r2SCAN meta-GGA gives Ba2Zn4GaAl3 [P-4m2] a volume of 22.4 Å³ per atom.
r²SCAN+rVV10 gives Fr3Cu3Sb2 [R-3m] a volume of 35.3 Å³ per atom.